## MgV2O5 [Cmcm], W_V defect, on 1 of 12 sublattice sites
GGA-PBEsol results
total spin magnetic moment of the cell: 11 μ_B
largest atomic spin magnetic moment: 0.750 μ_B

## Sn2GeSi [P-6m2]
LDA results
electronic density of states near the Fermi level (within about 0.4 eV): 0.084 states/eV per atom